DFT results

symmetric [11̄0] tilt grain boundary on the (221) plane in rutile SnO₂; r²SCAN (remark: not checked against measurements); work of separation W_sep to relaxed, clean crystal surfaces: 1.97 J m-2; work of separation of the perfect crystal along the grain boundary planes: 3.65 J m-2
3C-SiC (F-43m) with Te on 3.12% of the C sites (1.5×10²¹ cm⁻³), periodic array of neutral dopants, at the undoped r2SCAN lattice, no spin-orbit coupling; TASK on r2SCAN geometries (remark: not checked against measurements); free-electron-to-donor ratio n/N_D: 2
zinc-blende GaP [F-43m], Sb on P's site; r2SCAN with HSE06 band edges; only stable charge state q: 0.00 e
bare, unpassivated amorphous InGaZnO₄, Cl atom (bonded to Zr, and to In of the surface) of intact adsorbed ZrCl4, adsorption density 0.86 nm⁻²; PBEsol ΔSCF on r2SCAN+rVV10 geometries (remark: its lab check passed, but had no case like this; one small patch, and a learned potential made the glass); Cl 2p3/2 XPS peak position on a binding-energy scale zeroed at the adsorbate-free surface's vacuum level and calibrated with one measured line: 204.68 eV
a-InGaZnO (In:Ga:Zn = 1:3:2), Ga atom (bonded to 4 O; 3.50 Å from the defect) at interstitial H (charge -1; as H on metal; nearest metals Zn at 1.6 Å, Ga at 1.8 Å, Zn at 2.8 Å, Zn at 2.9 Å and Ga at 2.9 Å); LAK on r2SCAN geometries (remark: such values missed their lab check; a learned potential made the glass; usually not the lowest form at this charge); ⁷¹Ga quadrupole coupling C_Q (eQV_zz/h): -9.6 MHz
α-quartz SiO₂ [P3₂21], O-site C, charge state -1, C1 symmetry; RPBE at r2SCAN's lattice; interatomic distance d_C–Si from the defect C, averaged over 2 adjacent Si atoms: 1.759 Å
β-Si3N4 [P63/m], interstitial Rh, net spin 1 μB at charge 0 and 0 μB at charge -1; HSE06 (remark: such energies were too low in their lab check); vertical transition energy for radiative electron capture, initial charge state 0: 0.67 eV; Franck-Condon photoionization energy for electron release from charge -1: 2.95 eV; vertical emission energy for radiative hole capture at charge state -1: 2.82 eV; vertical absorption energy for exciting a valence band electron to the defect at charge 0: 5.09 eV
gaseous CuF(vtms), name: fluoro(vinyltrimethylsilane)copper; ωB97M-V//ωB97X-D3(BJ); C 2p character of the excess-electron orbital in the relaxed anion: 70 %; Cu 3d character of the excess-electron orbital in the relaxed anion: 10 %; Cu 4s character of the excess-electron orbital in the relaxed anion: 6 %; proportion of the added electron's orbital lying outside the occupied shells of the free atoms at the optimized anion geometry: 6 %; r_rms (added-electron orbital, anion at its optimized geometry): 2.0 Å